[r2SCAN] monoclinic Cu3 Sc1 Zr1 (space group C2/m, No. 12): interband contribution to ε2 at 3 eV = 14, interband contribution to ε2 at 5 eV = 7.4
[r2SCAN+rVV10] orthorhombic ZnSb (zinc monoantimonide) (space group Imm2, No. 44): interband contribution to ε2 at 0.5 eV = 9.0, interband contribution to ε2 at 0.75 eV = 11, interband contribution to ε2 at 1 eV = 9.4, interband contribution to ε2 at 1.25 eV = 6.4, interband contribution to ε2 at 1.5 eV = 6.4, interband contribution to ε2 at 2 eV = 5.0
[r2SCAN] CaMoNiP2 (space group I-4m2): interband contribution to ε2 at 3 eV = 8.0, interband contribution to ε2 at 5 eV = 8.9
[r2SCAN+rVV10] cubic Bi1 Pd1 Sn1 (space group F-43m, No. 216): interband contribution to ε2 at 3 eV = 9.5, interband contribution to ε2 at 5 eV = 6.8
[r2SCAN+rVV10] orthorhombic Hg1 Se1 Sn1 (space group Cmcm, No. 63): interband contribution to ε2 at 3 eV = 23, interband contribution to ε2 at 5 eV = 6.4
[r2SCAN] MgAu6In (space group Amm2): interband contribution to ε2 at 0.5 eV = 131, interband contribution to ε2 at 0.75 eV = 54, interband contribution to ε2 at 1 eV = 26, interband contribution to ε2 at 1.25 eV = 15, interband contribution to ε2 at 1.5 eV = 9.4, interband contribution to ε2 at 2 eV = 5.4
[r2SCAN] Y5ScP6 (space group C2/m): interband contribution to ε2 at 0.5 eV = 0.60, interband contribution to ε2 at 0.75 eV = 0.61, interband contribution to ε2 at 1 eV = 7.3, interband contribution to ε2 at 1.25 eV = 11, interband contribution to ε2 at 1.5 eV = 13, interband contribution to ε2 at 2 eV = 10
[r2SCAN] orthorhombic Al5 Ca1 Cu3 (space group Cmcm, No. 63): interband contribution to ε2 at 3 eV = 16, interband contribution to ε2 at 5 eV = 4.6
[r2SCAN] orthorhombic Ca1 Ru1 Sn2 (space group Cmcm, No. 63): interband contribution to ε2 at 3 eV = 12, interband contribution to ε2 at 5 eV = 8.4
[r2SCAN] YV6Sn2Ge4 (space group P6/mmm): interband contribution to ε2 at 3 eV = 13, interband contribution to ε2 at 5 eV = 15
[r2SCAN] MgCu2Zn6 (space group Immm): interband contribution to ε2 at 0.5 eV = 87, interband contribution to ε2 at 0.75 eV = 59, interband contribution to ε2 at 1 eV = 37, interband contribution to ε2 at 1.25 eV = 16, interband contribution to ε2 at 1.5 eV = 14, interband contribution to ε2 at 2 eV = 23
[r2SCAN] orthorhombic C1 Sb1 Zr3 (space group Cmcm, No. 63): interband contribution to ε2 at 0.5 eV = 43, interband contribution to ε2 at 0.75 eV = 28, interband contribution to ε2 at 1 eV = 27, interband contribution to ε2 at 1.25 eV = 25, interband contribution to ε2 at 1.5 eV = 25, interband contribution to ε2 at 2 eV = 15